Task: estimate the PBEsol on HSE06 geometries result for interstitial H (charge +1; 4.1 Å into the amorphous SiO2 from the interface; nearest its centre are H at 0.0 Å, O at 1.0 Å and O at 1.5 Å) in a stack of amorphous SiO₂ film on amorphous InGaZnO₄ (remark: atoms' shifts narrowly missed their lab check; one small model of the interface).
Answer: defect-induced Si 2p core-level binding energy shift (initial-state approximation, single atom at 2.5 Å from the defect centre, lower-valued of 2 groups there) 0.94 eV, defect-induced Si 2p BE shift without final-state effects (one atom 2.5 Å from the defect center, higher signed value of the 2 site types there) 1.15 eV, O 1s ΔBE due to the defect (initial state, single atom, r = 2.8 Å from the defect centre) 0.82 eV, O 1s ΔBE due to the defect (initial state, single atom, r = 3.2 Å from the defect centre) 0.78 eV, defect-induced O 1s core-level binding energy shift (initial-state approximation, single atom at 3.3 Å from the defect centre, lower-valued of 2 groups there) 0.67 eV and defect-induced O 1s BE shift without final-state effects (one atom 3.3 Å from the defect center, higher signed value of the 2 site types there) 0.80 eV

Q: What does PBEsol on HSE06 geometries give for an O vacancy (charge 0; 4.3 Å into the amorphous SiO2 from the interface at the C face (000-1) of 4H-SiC; nearest its centre are Si at 1.3 Å, Si at 1.4 Å and O at 2.3 Å) in a stack of nitrided SiO2 on the polar faces of 4H-SiC (remark: atoms' shifts narrowly missed their lab check; one small model of the interface)?
A: The Si 2p ΔBE due to the defect (initial state, single atom, r = 3.6 Å from the defect centre) is 0.04 eV, the O 1s ΔBE due to the defect (initial state, single atom, r = 3.7 Å from the defect centre) is 0.03 eV and the defect-induced initial-state Si 2p binding-energy shift averaged over 2 atoms 3.7 Å from the defect center is 0.01 eV.

Task: estimate the PBEsol on HSE06 geometries result for a Si vacancy (charge -2; 8.6 Å into the Si from the interface; nearest its centre are Si at 1.1 Å, Si at 2.1 Å and Si at 2.1 Å) in a stack of SiO₂/Si(110) interface (remark: atoms' shifts narrowly missed their lab check; one small model of the interface).
Answer: average initial-state Si 2p BE shift due to the defect for the 2 atoms in the lower-valued of 2 groups 3.6 Å from its center -0.36 eV, defect-induced Si 2p BE shift without final-state effects (one atom 3.6 Å from the defect center, higher signed value of the 2 site types there) -0.31 eV, defect-induced initial-state Si 2p binding-energy shift averaged over 2 atoms 3.8 Å from the defect center -0.59 eV, defect-induced initial-state Si 2p binding-energy shift averaged over 4 atoms 3.9 Å from the defect center -0.61 eV and Si 2p ΔBE due to the defect (initial state, single atom, r = 4.4 Å from the defect centre) -0.44 eV

Q: What does PBEsol on HSE06 geometries give for a Si dangling bond (backed by two N and one O) with added O (charge -1; 0.1 Å into the amorphous Si3N4 from the interface; nearest its centre are O at 0.8 Å, Si at 0.8 Å and O at 2.0 Å) in a stack of SiO₂-on-Si₃N₄ structure (remark: atoms' shifts narrowly missed their lab check; one small model of the interface; a lower structure may be missing)?
A: The Si 2p ΔBE due to the defect (initial state, single atom, r = 2.8 Å from the defect centre) is -0.07 eV, the O 1s ΔBE due to the defect (initial state, single atom, r = 2.9 Å from the defect centre) is -0.21 eV, the defect-induced Si 2p core-level binding energy shift (initial-state approximation, single atom at 3.0 Å from the defect centre, lower-valued of 2 groups there) is -0.13 eV, the defect-induced Si 2p BE shift without final-state effects (one atom 3.0 Å from the defect center, higher signed value of the 2 site types there) is -0.05 eV, the defect-induced O 1s core-level binding energy shift (initial-state approximation, single atom at 3.1 Å from the defect centre, lower-valued of 2 groups there) is -0.36 eV and the defect-induced O 1s BE shift without final-state effects (one atom 3.1 Å from the defect center, higher signed value of the 2 site types there) is -0.14 eV.